Calculated properties

the aqueous cleavage of the Sc-O bond of Sc(OH)2(H2O)-OSc(OH)2(H2O) (a cluster model of Sc2O3) by water, 3 further explicit waters, in pure water, hydrolysis
functional: PBE0-D3(BJ)/SMD//B3LYP-D4
remark: this method missed its lab check; the change with temperature is unreliable; the metal has fewer neighbors than in many solids, so may react far more easily than its film; the metal may hold too few waters; ωB97M-V's barriers on metals are below measured ones; forms with a further bridge, which can be much lower, were left out
log10 of the Eyring rate per bond in s⁻¹ (80 °C, in pure water): 8.5
log10 of the Eyring rate per bond in s⁻¹ (160 °C, in pure water): 9.1

Si(GeH$_3$)$_3$–OH + H$_3$O⁺(aq) (Si–O acid hydrolysis, SiGe cluster model), 3 further explicit waters, etchant at 1 mol/L, associative path
functional: PBE0-D3(BJ)/SMD//B3LYP-D4
remark: this method missed its lab check; the change with temperature is unreliable; probably too high, as the hydronium must stay beside the bond
log10 of the Eyring rate per bond in s⁻¹ (80 °C, 1 mol/L of etchant): 1.4
log10 of the Eyring rate per bond in s⁻¹ (160 °C, 1 mol/L of etchant): 1.9

aqueous Si-N bond scission in Si(NHSiH$_3$)$_2$(OH)-NHSiH$_3$ (a cluster representing silicon nitride) by H$_3$PO$_4$ in the presence of H$_3$O⁺, 3 further explicit waters, etchant at 1 mol/L, its parts already together, associative path
functional: LC-ωPBE-D3(BJ)/SMD//B3LYP-D4
remark: this method missed its lab check; the change with temperature is unreliable; ωB97M-V's Si-N barriers are far below those from measured etch rates
log10 of the Eyring rate per bond in s⁻¹ (80 °C, 1 mol/L of preassociated etchant): 5.3
log10 of the Eyring rate per bond in s⁻¹ (160 °C, 1 mol/L of preassociated etchant): 4.7

water attack on cluster-modeled SiO$_2$ (Si(OSiH$_3$)$_2$(OH)-OH) with Si-O bond rupture in aqueous solution, 3 further explicit waters, in pure water, associative path
functional: ωB97M-V/C-PCM//B3LYP-D4
remark: this method missed its lab check; the change with temperature is unreliable
log10 of the Eyring rate per bond in s⁻¹ (80 °C, in pure water): -3.2
log10 of the Eyring rate per bond in s⁻¹ (160 °C, in pure water): -2.2